First-principles data

- the reaction CC(C)O* → CCO* + C* on Ru(10-15): harmonic transition-state theory on r2SCAN+rVV10//rev-vdW-DF2 (remark: the same calculation in rev-vdW-DF2 missed its lab check on barriers) decadic logarithm of the forward rate coefficient in s⁻¹ at 200 °C 5.1, decadic logarithm of the forward rate coefficient in s⁻¹ at 300 °C 6.6, decadic logarithm of the forward rate coefficient in s⁻¹ at 400 °C 7.7, log10 of the site-normalized backward rate constant in s⁻¹ at unit coverages, 300 °C -0.4